Formula	Symmetry	Method	Remark	Result
orthorhombic Zr<sub>2</sub>NiSb	Amm2, no. 38	OFR2	-	formation energy from the elements -0.6 eV/atom
HfZrSb	C2/c	optB88-vdW	doubtful: it includes the strain energy of another functional's geometry	formation energy from the elements -0.5 eV/atom
orthorhombic MgFeO<sub>4</sub>	Pnc2, no. 30	DFT-PBEsol	-	lowest ω<sub>opt</sub>(Γ) (< 0 if imaginary) 98.79 cm^-1
SrMg2N2	P-3m1	DFT-PBEsol	-	mean atomic volume 14 Å³ per atom